Calculated properties

According to DFT (r2SCAN), the (110) face of Mo₃Cr₄ [I4/mmm] (10.5 Å thick) has a WF of 4.61 eV.
According to DFT (r2SCAN), the (101̄1) face of Hf₄C₃ [R3̄m] (5.6 Å thick) has a WF of 4.32 eV.
According to hybrid DFT (HSE06), the (100) surface of Ni8SnAs2 [P-1] (4.1 Å film) has a WF of 4.64 eV.
According to DFT (r2SCAN), the (100) surface of ZrIrPtZn [I-4m2] (8.2 Å film) has a WF of 4.32 eV.